Computed values

r2SCAN run on Eu3Hf3Sb4 [R-3m] (remark: the magnetic order is undecided) finished: total magnetic moment per atom = 0.84 Bohr magnetons per atom
r2SCAN run on Co9Si4B2 [I-42m] finished: shear modulus μ = 121 GPa, E = 311 GPa
r2SCAN+U run on In2MoO5 [P21/c] finished: E_f = -1.90 eV atom⁻¹
r2SCAN run on CaCo3Cu5 [P3m1] finished: volume per atom = 13.3 Å3/atom
r2SCAN run on Fe2P-type ZrO2 finished: mass density = 6.83 g/cm3, E_compound − E_competing phases = 121 meV/atom, atomisation energy per atom = 7.41 eV atom⁻¹ [experimental value: ZrO2 (P21/c): cohesive energy = 7.59 eV per atom (atomization enthalpy at 298 K, from measured heats, thermochemical cycle); ZrO2 (phase not stated): density = 5.76 g/cm³]
r2SCAN run on Ru3GaGe2 [P4/mmm] finished: bulk modulus = 231 GPa
r2SCAN run on MgBe4O5 [R3m] finished: E_f = -2.83 eV atom⁻¹
r2SCAN+rVV10 run on NbSeF2 [P4/mmm] finished: volume per atom = 20.6 Å3/atom
r2SCAN run on CoRu7 [P-6m2] finished: volume per atom = 13.2 Å3/atom
r2SCAN run on CuMg2InTe4 [I-42m] finished: bulk modulus = 42 GPa
r2SCAN+U run on Fe2GaVO6 [Pna21] finished: volume per atom = 10.6 Å3/atom
r2SCAN run on NiB2 [P6/mmm] finished: average energy of the filled Ni d states = -2.75 eV
r2SCAN+rVV10 run on Sb2SiSe5 [P-1] finished: volume per atom = 30.1 Å3/atom
r2SCAN run on TaPt2B [P63/mmc] finished: calculated VBM–CBM gap = 0.00 eV
r2SCAN+rVV10 run on LiV3Te4 [P63/mmc] finished: calculated VBM–CBM gap = 0.00 eV
r2SCAN run on Mg2TiNbO5N [P1] finished: total magnetic moment per atom = 0.00 Bohr magnetons per atom
r2SCAN run on Ag3Sn6As [Pm] finished: volume per atom = 28.5 Å3/atom
r2SCAN run on ZrNbWN5 [Cmc21] finished: mass density = 6.93 g/cm3, atomisation energy per atom = 6.57 eV atom⁻¹
HSE06 run on K3OsNb2O6(BO3)2 [Ima2] finished: mass density = 4.59 g/cm3, E_compound − E_competing phases = 11 meV/atom
derived from the RPA on formation and cohesion (on r2SCAN's orbitals) run on Pd6In5 [Immm] finished: RPA formation energy of the compound per In atom = -1.11 eV
r2SCAN run on YIn3O3 [I4132] finished: E_f = -1.72 eV atom⁻¹
HSE06 run on Co2MnO5(OH) [Pnma] finished: calculated VBM–CBM gap = 1.26 eV
r2SCAN run on Ca2CuIn [I4/mmm] finished: volume per atom = 25.5 Å3/atom
r2SCAN run on W3Pb [Pm-3n] finished: E_f = 0.83 eV atom⁻¹